Calculated properties

Calculations on Ag₂Th (P6/mmm, no. 191) with DFT (r2SCAN) yield an absorptive part of the interband relative permittivity at 3 eV of 9.5 and an absorptive part of the interband relative permittivity at 5 eV of 6.4.
With DFT (r2SCAN), we obtain for Sn₃Ir₂Ca₂ (C2/m, no. 12) an absorptive part of the interband relative permittivity at 3 eV of 14 and an absorptive part of the interband relative permittivity at 5 eV of 8.0.
Calculations on In₂Zn₂Y₃ (C2/m, no. 12) with DFT (r2SCAN) yield an absorptive part of the interband relative permittivity at 3 eV of 9.2 and an absorptive part of the interband relative permittivity at 5 eV of 9.6.
Calculations on ZnCuY₂ (P4/mmm, no. 123) with DFT (r2SCAN) yield an absorptive part of the interband relative permittivity at 0.5 eV of 45, an absorptive part of the interband relative permittivity at 0.75 eV of 37, an absorptive part of the interband relative permittivity at 1 eV of 34, an absorptive part of the interband relative permittivity at 1.25 eV of 18, an absorptive part of the interband relative permittivity at 1.5 eV of 12 and an absorptive part of the interband relative permittivity at 2 eV of 12.
With DFT (r2SCAN), we obtain for Pt₃LaGe₂ (P6₃/mmc, no. 194) an absorptive part of the interband relative permittivity at 3 eV of 12 and an absorptive part of the interband relative permittivity at 5 eV of 8.4.
Calculations on Ba3Pt7Sn2 (R-3m) with DFT (r2SCAN) yield an absorptive part of the interband relative permittivity at 0.5 eV of 54, an absorptive part of the interband relative permittivity at 0.75 eV of 47, an absorptive part of the interband relative permittivity at 1 eV of 40, an absorptive part of the interband relative permittivity at 1.25 eV of 33, an absorptive part of the interband relative permittivity at 1.5 eV of 26 and an absorptive part of the interband relative permittivity at 2 eV of 16.
Calculations on Ni2PdAl3 (P4/mmm) with DFT (r2SCAN) yield an absorptive part of the interband relative permittivity at 3 eV of 13 and an absorptive part of the interband relative permittivity at 5 eV of 8.3.
Calculations on RuMoSi (Pnma, no. 62) with DFT (r2SCAN) yield an absorptive part of the interband relative permittivity at 3 eV of 19 and an absorptive part of the interband relative permittivity at 5 eV of 10.